Calculated properties

Q: What does transition-state theory on r2SCAN+rVV10 give for the reaction [C4H4N]* + Hf(NMe2)4 → NMe2* + [C4H4N]Hf(NMe2)3 (Hf(NMe2)4 = tetrakis(dimethylamido)hafnium) at a full inhibitor layer of pyrrole (bound by pyrrole + OH* → C4H4N* + H2O; 3.3 per nm²), less one molecule per cell, on a-HfO2 (6.7 OH/nm²) (in-plane cell area 1.19 nm², pressure of the gas 10 Pa) (remark: not checked against measurements; from a constrained structure, not a true saddle; one patch of a glass that a learned potential made; the products lie above the transition state; with estimated vibrations)?
A: The log10 of the site-normalized net reaction rate in s⁻¹ at 150 °C, with competing channels neglected is -1.4, the log10 of the site-normalized net reaction rate in s⁻¹ at 250 °C, with competing channels neglected is -2.3 and the log10 of the site-normalized net reaction rate in s⁻¹ at 350 °C, with competing channels neglected is -2.9.

Q: What does transition-state theory on optB88-vdW//r2SCAN+rVV10 give for the reaction CHO2* + H2 → HCOOH + H* at a full inhibitor layer of HCOOH (bound by HCOOH → CHO2* + ½ H2; 7.2 per nm²) on clean Mo(110) surface (in-plane cell area 1.54 nm², pressure of the gas 10 Pa) (remark: r2SCAN+rVV10 missed its lab check on layers' densities and losses; a lower path may exist; the saddle may be that of another motion)?
A: The log10 of the site-normalized net reaction rate in s⁻¹ at 150 °C, with competing channels neglected is -15.4, the log10 of the site-normalized net reaction rate in s⁻¹ at 250 °C, with competing channels neglected is -11.8, the log10 of the site-normalized net reaction rate in s⁻¹ at 350 °C, with competing channels neglected is -9.4 and the log10 of the site-normalized net reaction rate in s⁻¹ at 450 °C, with competing channels neglected is -7.6.

Task: estimate the transition-state theory on optB88-vdW//r2SCAN+rVV10 result for the reaction Ru(tmm)(CO)3 → Ru(CO)3* + tmm* (Ru(tmm)(CO)3 = tricarbonyl(trimethylenemethane)ruthenium) at a full inhibitor layer of p-toluidine (bound by toluidine → C7H8N* + ½ H2; 4.0 per nm²) on bare Cu(111) (1.48 nm² cell, gas at 10 Pa) (remark: not checked against measurements; a surface atom is drawn up, over an unknown barrier; from a constrained structure, not a true saddle; its electronic state is in doubt; the final products' energy is unknown; with estimated vibrations).
Answer: log10 of the site-normalized net reaction rate in s⁻¹ at 150 °C, with competing channels neglected -37.4, log10 of the site-normalized net reaction rate in s⁻¹ at 250 °C, with competing channels neglected -30.3 and log10 of the site-normalized net reaction rate in s⁻¹ at 350 °C, with competing channels neglected -25.5

Task: estimate the transition-state theory on r2SCAN+rVV10 result for the reaction Hf(NMe2)4 → Hf(NMe2)3* + NMe2* (Hf(NMe2)4 = tetrakis(dimethylamido)hafnium) at a full inhibitor layer of butyltrihydroxysilane (bound by Si(nBu)(OH)3 → SiC4H11O3* + ½ H2; 5.4 per nm²) on clean W(110) surface (in-plane cell area 1.48 nm², pressure of the gas 10 Pa) (remark: not checked against measurements; a surface atom is drawn up, over an unknown barrier; from a constrained structure, not a true saddle; its electronic state is in doubt; the final products' energy is unknown; with estimated vibrations).
Answer: log10 of the site-normalized net reaction rate in s⁻¹ at 150 °C, with competing channels neglected -153.0, log10 of the site-normalized net reaction rate in s⁻¹ at 250 °C, with competing channels neglected -125.1 and log10 of the site-normalized net reaction rate in s⁻¹ at 350 °C, with competing channels neglected -106.1

Task: estimate the transition-state theory on HSE06-D3(BJ)//r2SCAN+rVV10 result for the reaction Ge-H* + MoOCl4 → Ge-MoOCl3* + HCl on germanium (100) surface, 2×1 dimer reconstruction, with one hydrogen atom on each dimer atom (in-plane cell area 1.28 nm², pressure of the gas 10 Pa) (remark: r2SCAN+rVV10 missed its lab check on sticking probabilities; an electron probably moves on adsorption; its electronic state is in doubt; the path was followed in a higher electronic state; with estimated vibrations).
Answer: log10 of the site-normalized net reaction rate in s⁻¹ at 150 °C, with competing channels neglected 1.8, log10 of the site-normalized net reaction rate in s⁻¹ at 250 °C, with competing channels neglected 2.2, log10 of the site-normalized net reaction rate in s⁻¹ at 350 °C, with competing channels neglected 1.9 and log10 of the site-normalized net reaction rate in s⁻¹ at 450 °C, with competing channels neglected 1.6

Q: What does transition-state theory on rev-vdW-DF2//r2SCAN+rVV10 give for the reaction [C6H6N]* + GaCl3 → Cl* + [C6H6N]GaCl2 at a full inhibitor layer of aniline (bound by aniline → C6H6N* + ½ H2; 4.5 per nm²) on bare TiN(100) slab (in-plane cell area 1.78 nm², pressure of the gas 10 Pa) (remark: not checked against measurements; an unconfirmed saddle; its electronic state is in doubt; with estimated vibrations)?
A: The log10 of the site-normalized net reaction rate in s⁻¹ at 150 °C, with competing channels neglected is -11.2, the log10 of the site-normalized net reaction rate in s⁻¹ at 250 °C, with competing channels neglected is -9.1 and the log10 of the site-normalized net reaction rate in s⁻¹ at 350 °C, with competing channels neglected is -7.7.

Q: What does transition-state theory on rev-vdW-DF2//r2SCAN+rVV10 give for the reaction Ru(EtCp)2 → C14H17Ru* + H* (by C-H scission, with the H going to the surface's O; Ru(EtCp)2 = bis(ethylcyclopentadienyl)ruthenium) at a full inhibitor layer of (dimethylamino)trimethylsilane (bound by SiMe3(NMe2) → SiC3H9* + C2H6N*; 1.1 per nm²) on (0001)-oriented Ru with a (2×2) superstructure of hcp-bound O (one O per four surface Ru atoms) (in-plane cell area 1.76 nm², pressure of the gas 10 Pa) (remark: not checked against measurements; from a constrained structure, not a true saddle; the inhibitors move aside, over an unknown barrier; the product can fall back, so it assumes a further step that takes 1 s; with estimated vibrations)?
A: The log10 of the site-normalized net reaction rate in s⁻¹ at 150 °C, with competing channels neglected is -25.0, the log10 of the site-normalized net reaction rate in s⁻¹ at 250 °C, with competing channels neglected is -23.0 and the log10 of the site-normalized net reaction rate in s⁻¹ at 350 °C, with competing channels neglected is -21.5.

Q: What does transition-state theory on r2SCAN+rVV10 give for the reaction Hf(NMe2)4 → Hf(NMe2)3* + NMe2* (Hf(NMe2)4 = tetrakis(dimethylamido)hafnium) on bare RuO2(110) slab (in-plane cell area 1.18 nm², pressure of the gas 10 Pa) (remark: this method missed its lab check on sticking probabilities; an upper limit; no saddle was found; r2SCAN+rVV10's magnetism here may be an artefact)?
A: The log10 of the site-normalized net reaction rate in s⁻¹ at 150 °C, with competing channels neglected is 4.1, the log10 of the site-normalized net reaction rate in s⁻¹ at 250 °C, with competing channels neglected is 4.1, the log10 of the site-normalized net reaction rate in s⁻¹ at 350 °C, with competing channels neglected is 4.0 and the log10 of the site-normalized net reaction rate in s⁻¹ at 450 °C, with competing channels neglected is 4.0.

Q: What does transition-state theory on r2SCAN+rVV10 give for the reaction SiPh(OMe)3 → SiPh(OMe)2* + OMe* (with one of the surface's OH pulled off it and onto the Si, so that the unit has no bond to the surface; SiPh(OMe)3 = trimethoxy(phenyl)silane) on amorphous Al2O3 with 7.2 OH per nm² (2.22 nm² cell, gas at 10 Pa) (remark: this method missed its lab check on sticking probabilities; a higher saddle may lie on the way; a product has no bond to the surface, and might desorb; one patch of a glass that a learned potential made; the product can fall back, so it assumes a further step that takes 1 s; the slab has a lower form; with estimated vibrations)?
A: The log10 of the site-normalized net reaction rate in s⁻¹ at 150 °C, with competing channels neglected is -5.4, the log10 of the site-normalized net reaction rate in s⁻¹ at 250 °C, with competing channels neglected is -6.3, the log10 of the site-normalized net reaction rate in s⁻¹ at 350 °C, with competing channels neglected is -8.0 and the log10 of the site-normalized net reaction rate in s⁻¹ at 450 °C, with competing channels neglected is -9.2.

Q: What does transition-state theory on optB88-vdW//r2SCAN+rVV10 give for the reaction Ge-H* + Ru(EtCp)2 → Ge-Ru(EtCp)* + EtCpH (Ru(EtCp)2 = bis(ethylcyclopentadienyl)ruthenium) on Si0.5Ge0.5(100)-2×1 surface with one hydrogen atom bonded to each end of every dimer (in-plane cell area 1.22 nm², pressure of the gas 10 Pa) (remark: r2SCAN+rVV10 missed its lab check on sticking probabilities; one random arrangement of the alloy)?
A: The log10 of the site-normalized net reaction rate in s⁻¹ at 150 °C, with competing channels neglected is -13.5, the log10 of the site-normalized net reaction rate in s⁻¹ at 250 °C, with competing channels neglected is -10.3, the log10 of the site-normalized net reaction rate in s⁻¹ at 350 °C, with competing channels neglected is -8.5 and the log10 of the site-normalized net reaction rate in s⁻¹ at 450 °C, with competing channels neglected is -7.3.

Task: estimate the transition-state theory on r2SCAN+rVV10 result for the reaction Mo(C6H6)(C6H6·H)* + H2 → MoH(C6H6)(C6H6·H)* + H* (with that H on an atom that held the fragment) on amorphous Ta2O5 with 4.7 OH per nm², carrying the product of O-H* + Mo(C6H6)2 → O-Mo(C6H6)(C6H6·H)* (1.27 nm² cell, gas at 10 Pa) (remark: not checked against measurements; a by-product's leaving isn't counted; a lower path may exist; a product has no bond to the surface, and might desorb; one patch of a glass that a learned potential made; other bonds change too; the product can fall back, so it assumes a further step that takes 1 s; the slab has a lower form; with estimated vibrations).
Answer: log10 of the site-normalized net reaction rate in s⁻¹ at 150 °C, with competing channels neglected -11.7, log10 of the site-normalized net reaction rate in s⁻¹ at 250 °C, with competing channels neglected -11.0, log10 of the site-normalized net reaction rate in s⁻¹ at 350 °C, with competing channels neglected -10.9 and log10 of the site-normalized net reaction rate in s⁻¹ at 450 °C, with competing channels neglected -10.8

Task: estimate the transition-state theory on HSE06-D3(BJ)//r2SCAN+rVV10 result for the reaction Hf(OtBu)4 → Hf(OtBu)3* + OtBu* (opening one of the surface's Si-N bonds; Hf(OtBu)4 = tetrakis(tert-butoxo)hafnium) on amorphous Si3N4 with 4.3 × 10¹⁴ F/cm² and 4.3 × 10¹⁴ NH/cm² (in-plane cell area 1.16 nm², pressure of the gas 10 Pa) (remark: r2SCAN+rVV10 missed its lab check on sticking probabilities; a higher saddle may lie on the way; crowded by its periodic images; its edge-sharing tetrahedra may be unusually reactive; one patch of a glass that a learned potential made; the product can fall back, so it assumes a further step that takes 1 s; the slab has a lower form; with estimated vibrations).
Answer: log10 of the site-normalized net reaction rate in s⁻¹ at 150 °C, with competing channels neglected -5.9, log10 of the site-normalized net reaction rate in s⁻¹ at 250 °C, with competing channels neglected -8.4, log10 of the site-normalized net reaction rate in s⁻¹ at 350 °C, with competing channels neglected -10.0 and log10 of the site-normalized net reaction rate in s⁻¹ at 450 °C, with competing channels neglected -11.2

Q: What does transition-state theory on optB88-vdW//r2SCAN+rVV10 give for the reaction Mo(MeCp)(CO)2(NO) → Mo(CO)2(NO)* + MeCp* (Mo(MeCp)(CO)2(NO) = dicarbonyl(methylcyclopentadienyl)(nitrosyl)molybdenum) on amorphous MoO3 with 4.1 OH per nm² (a model of molybdenum's native oxide) (1.46 nm² cell, gas at 10 Pa) (remark: r2SCAN+rVV10 missed its lab check on sticking probabilities; a lower path may exist; a structure isn't fully relaxed; one patch of a glass that a learned potential made; other bonds change too; the saddle may be that of another motion; with estimated vibrations)?
A: The log10 of the site-normalized net reaction rate in s⁻¹ at 150 °C, with competing channels neglected is -15.5, the log10 of the site-normalized net reaction rate in s⁻¹ at 250 °C, with competing channels neglected is -12.9, the log10 of the site-normalized net reaction rate in s⁻¹ at 350 °C, with competing channels neglected is -11.2 and the log10 of the site-normalized net reaction rate in s⁻¹ at 450 °C, with competing channels neglected is -10.1.

Q: What does transition-state theory on optB88-vdW//r2SCAN+rVV10 give for the reaction O-H* + Ru(dmbd)(CO)3 → O-Ru(CO)3(dmbd·H)* (Ru(dmbd)(CO)3 = tricarbonyl(2,3-dimethylbutadiene)ruthenium) on 4H-SiC(0001), with one OH on each top Si atom (0.98 nm² cell, gas at 10 Pa) (remark: r2SCAN+rVV10 missed its lab check on sticking probabilities; on the hexagonally stacked one of this polytype's two terraces; the product can fall back, so it assumes a further step that takes 1 s; with estimated vibrations)?
A: The log10 of the site-normalized net reaction rate in s⁻¹ at 150 °C, with competing channels neglected is -23.8, the log10 of the site-normalized net reaction rate in s⁻¹ at 250 °C, with competing channels neglected is -22.4, the log10 of the site-normalized net reaction rate in s⁻¹ at 350 °C, with competing channels neglected is -21.4 and the log10 of the site-normalized net reaction rate in s⁻¹ at 450 °C, with competing channels neglected is -20.6.

Q: What does transition-state theory on HSE06-D3(BJ)//r2SCAN+rVV10 give for the reaction O-H* + Y(MeCp)3 → O-Y(MeCp)2* + MeCpH (Y(MeCp)3 = tris(methylcyclopentadienyl)yttrium) at a full inhibitor layer of (dimethylamino)trimethylsilane (bound by SiMe3(NMe2) + H* → SiC3H9* + C2H7N; 2.8 per nm²) on amorphous SiO2 with 4.1 OH per nm² (1.45 nm² cell, gas at 10 Pa) (remark: not checked against measurements; a product has no bond to the surface, and might desorb; a spectator ligand has slipped on or left its metal; one patch of a glass that a learned potential made; other bonds change too; the slab has a lower form; with estimated vibrations)?
A: The log10 of the site-normalized net reaction rate in s⁻¹ at 150 °C, with competing channels neglected is -33.8, the log10 of the site-normalized net reaction rate in s⁻¹ at 250 °C, with competing channels neglected is -27.8 and the log10 of the site-normalized net reaction rate in s⁻¹ at 350 °C, with competing channels neglected is -23.8.

Q: What does transition-state theory on rev-vdW-DF2//r2SCAN+rVV10 give for the reaction Ru(EtCp)2 → C14H17Ru* + H* (by C-H scission; Ru(EtCp)2 = bis(ethylcyclopentadienyl)ruthenium) at a full inhibitor layer of aniline (bound by aniline → C6H6N* + H*; 2.7 per nm²) on NiSi(010) (bare, space group Pnma, shortest axis b) (in-plane cell area 1.13 nm², pressure of the gas 10 Pa) (remark: not checked against measurements; from a constrained structure, not a true saddle; the slab has a lower form; the top may be a constrained point on the way into the layer; with estimated vibrations)?
A: The log10 of the site-normalized net reaction rate in s⁻¹ at 150 °C, with competing channels neglected is -12.0, the log10 of the site-normalized net reaction rate in s⁻¹ at 250 °C, with competing channels neglected is -9.9 and the log10 of the site-normalized net reaction rate in s⁻¹ at 350 °C, with competing channels neglected is -8.5.

Task: estimate the transition-state theory on optB88-vdW//r2SCAN+rVV10 result for the reaction Ru(dmpd)* + H2 → RuH* + Hdmpd on AlN(0001), with NH2 on three in four of the top Al atoms and NH3 on the rest, carrying the product of N-H* + Ru(dmpd)2 → N-Ru(dmpd)* + Hdmpd (in-plane cell area 1.00 nm², pressure of the gas 10 Pa) (remark: not checked against measurements; a structure isn't fully relaxed; the polar slab has an unscreened field; the precursor's own reaction is doubtful; the product can fall back, so it assumes a further step that takes 1 s; the reference surface relaxed to a lower form; the saddle may be that of another motion).
Answer: log10 of the site-normalized net reaction rate in s⁻¹ at 150 °C, with competing channels neglected -16.8, log10 of the site-normalized net reaction rate in s⁻¹ at 250 °C, with competing channels neglected -15.5, log10 of the site-normalized net reaction rate in s⁻¹ at 350 °C, with competing channels neglected -14.5 and log10 of the site-normalized net reaction rate in s⁻¹ at 450 °C, with competing channels neglected -12.6

Q: What does transition-state theory on optB88-vdW//r2SCAN+rVV10 give for the reaction O-H* + Hf(MeCp)2Me(OMe) → O-Hf(MeCp)2Me* + MeOH (Hf(MeCp)2Me(OMe) = methoxo(methyl)bis(methylcyclopentadienyl)hafnium) on Si(100)(2×1) saturated with one OH/H pair per dimer (all OH on one side of the row) (in-plane cell area 1.18 nm², pressure of the gas 10 Pa) (remark: r2SCAN+rVV10 missed its lab check on sticking probabilities)?
A: The log10 of the site-normalized net reaction rate in s⁻¹ at 150 °C, with competing channels neglected is 3.8, the log10 of the site-normalized net reaction rate in s⁻¹ at 250 °C, with competing channels neglected is 2.3, the log10 of the site-normalized net reaction rate in s⁻¹ at 350 °C, with competing channels neglected is 1.2 and the log10 of the site-normalized net reaction rate in s⁻¹ at 450 °C, with competing channels neglected is 0.4.

Task: estimate the transition-state theory on rev-vdW-DF2//r2SCAN+rVV10 result for the reaction O-[C6H11]* + Ru(EtCp)2 → O-Ru(EtCp)* + [C6H11]EtCp (Ru(EtCp)2 = bis(ethylcyclopentadienyl)ruthenium) at a full inhibitor layer of 3-hexyne (bound by hexyne + H* → C6H11*; 2.7 per nm²), less one molecule per cell, on amorphous WO3 with 4.1 OH per nm² (a model of tungsten's native oxide) (1.46 nm² cell, gas at 10 Pa) (remark: not checked against measurements; from a constrained structure, not a true saddle; one patch of a glass that a learned potential made; the final products' energy is unknown; with estimated vibrations).
Answer: log10 of the site-normalized net reaction rate in s⁻¹ at 150 °C, with competing channels neglected -53.9, log10 of the site-normalized net reaction rate in s⁻¹ at 250 °C, with competing channels neglected -43.8 and log10 of the site-normalized net reaction rate in s⁻¹ at 350 °C, with competing channels neglected -37.0